Q: What does r²SCAN on r²SCAN+rVV10 geometries give for a free-standing (-111) slab of monoclinic (P21/c) ZrO2 with 6 cation layers (2 H2O on each face, 2 Y_Zr + 1 V_O per 44 Å² cell, dopants in the surface cation layer) (remark: not checked against measurements)?
A: The dopant formation energy with bixbyite Y2O3 as source and monoclinic ZrO2 as sink is -0.158 eV per Y.